Computed values

1. Si(100)-2×1 with the dangling bond of every dimer atom saturated by one Cl, etch step (*Si)2(*SiCl)Si• + CH3F(g) → (*Si)2(*SiCl)SiF + CH3(g) (the dangling bond taking F from CH3F), simulation cell of 1.18 nm²: HSE06-D3(BJ)//r²SCAN+rVV10 (remark: not checked against measurements) ΔE$_{ads}$ prior to reaction (< 0 when bound) -0.20 eV, reaction energy ΔE$_{r}$ (free reactants → free products) -0.73 eV, final-state energy relative to the separated reactants (products still adsorbed) -0.84 eV, desorption energy E$_{des}$ of the volatile product 0.11 eV